Simulation summary

TiMoC, slab model of the (110) surface, approximately 8 Å thick, with Zr on the outermost Ti sites; r²SCAN; computed band gap E_g 0.00 eV
PbCdSn2Te4 (C2/m), (010) surface, 8.8 Å film; HSE06; computed band gap E_g 0.90 eV
BaZn2AlGe (I4mm), (100) surface, 11.1 Å film; HSE06; computed band gap E_g 0.00 eV
CaMg2P2O8(10-11) surface (P-3, trigonal), 3.8 Å thick layer; HISS; computed band gap E_g 7.14 eV
YSeO3F(010) surface (P21/m, monoclinic), 7.0 Å thick layer; rev-vdW-DF2; computed band gap E_g 4.30 eV
PtTa2S4Se2 (C2/m, monoclinic), free-standing 2D crystal, 2 layers thick; rVV10; computed band gap E_g 0.00 eV
SrCaSn(110) surface (F-43m, cubic), 10.9 Å thick layer; HSE06; computed band gap E_g 0.81 eV
Rb2GeClI3 (Immm, orthorhombic); HSE06; computed band gap E_g 1.48 eV
BaMgS2(001) surface (Pnma, orthorhombic), 20.7 Å thick layer; HSE06; computed band gap E_g 3.20 eV
Ta4AlGe(100) surface (I422, tetragonal), 12.5 Å thick layer; rev-vdW-DF2; computed band gap E_g 0.00 eV
HgSe (C2, monoclinic); PBEsol0; computed band gap E_g 1.66 eV; vs lab value: HgSe (F-43m): band gap 0.0 eV (zero-gap material)
CoNi3Cu2(0001) surface (P-3m1, trigonal), 18.2 Å thick layer; PBEsol; computed band gap E_g 0.00 eV
BeCd3S4(100) surface (I-42m, tetragonal), 5.6 Å thick layer; r²SCAN+rVV10; computed band gap E_g 0.81 eV
CaBiSbO4 (C2/m, monoclinic); HSE06; computed band gap E_g 3.01 eV
orthorhombic ZnGeN2 (Pna21); HSE06; computed band gap E_g 3.26 eV; vs lab value: band gap 3.4 eV (direct)
Sc2InAlN4 (P4mm); HISS; computed band gap E_g 1.80 eV